crystal	system	theory	calculated VBM–CBM gap [eV]
YPt2Sn	(10-10) film, about 12 Å thick	HISS	0.00